Computed values

TaTiSi4 [F222], (110) face, 8.3 Å film by DFT-PBE => work function 4.38 eV
ordered Ta0.5Nb0.5Se4 [P422], (110) face, 16.7 Å film by DFT-PBEsol => work function 4.03 eV
FeB-type titanium monosilicide [Pnma], (001) face, 5.0 Å film by DFT-PBEsol => work function 4.36 eV
ordered W0.5Mo0.5 [Cmmm], (010) face, 18.0 Å film by DFT-r2SCAN => work function 4.66 eV